compound; space group; case; lab value; method; remark; electron affinity [eV]
S3 Sr1; P-421m; (001) surface plane, terminated by 2 S over S, from the bulk band edges; -; HSE06; -; 4.07
half-Heusler HfIrSb; F-43m; (110) surface, ending in HfIrSb over HfIrSb, from the bulk band edges; -; HSE06; -; 2.78
H1 O1 Rb1; Cmc21; (110) surface plane, terminated by H over O, from the bulk band edges; -; HSE06; -; 0.10
Pb3 Sn1 Te4; Pmn21; (010) surface plane, terminated by Te over Sn, from the bulk band edges; -; r²SCAN+rVV10; -; 3.74
C4H6MnO6; P212121; (010) surface, ending in H over HO, O, H (out of C2H), half a plane of H, 2 C (out of C2H) and O, from the bulk band edges; -; r²SCAN+U+rVV10; -; 2.27
SrLuCuSe3; Cmcm; (011) surface, ending in Cu over Se, from the bulk band edges; -; r2SCAN; -; 3.97
Cd1 K2 Pb1; Cmcm; (001) surface plane, terminated by Cd over K2Pb, from the bulk band edges; -; r2SCAN; -; 3.14
Al1 O4 V1; I-4; (112) surface plane, terminated by half a plane of O over AlV, from the bulk band edges; -; HSE06; -; 4.68
Cr2 Cu1 Ni1 O8; C2/m; (112) surface plane, terminated by O over 2 O, from the bulk band edges; -; r²SCAN+U; -; 6.72
BaZn2F6; P-31m; (10-10) surface, ending in 2 F over Zn, from the bulk band edges; -; HSE06; -; 2.23
Se5 Te1; C2; (20-1) surface plane, terminated by half a plane of Se over Se and Se, from the bulk band edges; -; HSE06; -; 4.02
AgSb2F12; P-1; (101) surface, ending in 2 F over F, from the bulk band edges; -; HSE06; -; 8.17
Ge1 Mg6 O8; Fm-3m; (100) surface plane, terminated by O over Mg4O2, from the bulk band edges; -; HSE06; -; 0.51
PrMoO4Br; P-1; (010) surface, ending in O over Br, from the bulk band edges; -; HSE06; 4f levels left out; 4.64
C10H8N6Se2Zn; Cmce; (001) surface plane, terminated by Se over 2 H, C2N2 (out of C2N3), C, C4H4, C2N3, 2 H and Zn, from the bulk band edges; -; HSE06; -; 3.73
Mg1 O4 Zn1 Zr1; Imma; (001) surface plane, terminated by Zn over 2 O, from the bulk band edges; -; r2SCAN; -; 2.55
Cs2 Ge2 Se5; C2/c; (110) surface plane, terminated by Cs over Se and 2 Se, from the bulk band edges; -; r²SCAN+rVV10; -; 2.31
PN2H; P212121; (001) surface, ending in H over N and P, from the bulk band edges; -; r2SCAN; -; 1.81
marcasite-type RuP2; -; (101) surface plane, terminated by P over Ru, from the bulk band edges; -; HSE06; -; 4.27
Ag1 F4 O1 V1; P21/c; (100) surface plane, terminated by F over AgO, from the bulk band edges; -; r2SCAN; -; 5.25
Be1 Cd1 S2; I-42d; (102) surface plane, terminated by S over Cd2Be2S2, from the bulk band edges; -; r2SCAN; -; 3.50
F2 La2 O1 Se1; R-3m; (10-14) surface plane, terminated by F over La, from the bulk band edges; -; r2SCAN; -; 2.21
O10 U1 V3; P-1; (100) surface plane, terminated by 2 O over O, from the bulk band edges; -; r²SCAN+U; -; 5.32
ottemannite Sn2S3; -; (101) surface plane, terminated by Sn over half a plane of S and 2 S, from the bulk band edges; Sn2S3 (Pnma): electron affinity 3.56 eV (single crystal, 300 K, XPS and IPES); r²SCAN+rVV10; -; 4.05
Be1 Mg1 O2; Pna21; (010) surface plane, terminated by O over MgBe, from the bulk band edges; -; HSE06; -; 0.54
Ba1 Co1 F4; Cc; (010) surface plane, terminated by F over F and Ba, from the bulk band edges; -; HSE06; -; 1.80
TbCuS2; P21/c; (001) surface, ending in half a plane of S over Cu, from the bulk band edges; -; HSE06; 4f levels left out; 3.76
C6H6CuN5; Pmmn; (011) surface, ending in 3 H (out of CuH5) over C, N (out of C2NH), C, C2H (out of C2NH), 2 N, N, half a plane of C, CuH2 (out of CuH5) and C, from the bulk band edges; -; HSE06; -; -0.03
La1 Ni1 Sb1; F-43m; (111) surface plane, terminated by Sb over Ni, from the bulk band edges; -; r2SCAN; -; 4.77
ordered Mg0.75Cd0.25Te; P-4m2; (100) surface plane, terminated by MgCdTe2 over Mg2Te2, from the bulk band edges; -; HSE06; -; 3.46
Ba4 Ir3 O12 Ta1; R-3m; (10-14) surface plane, terminated by half a plane of Ba2O2 over Ir, from the bulk band edges; -; r2SCAN; -; 3.19
Ba6PtRu2O12Cl2; P-3m1; (0001) surface, ending in Cl over Ba, from the bulk band edges; -; HSE06; -; 2.73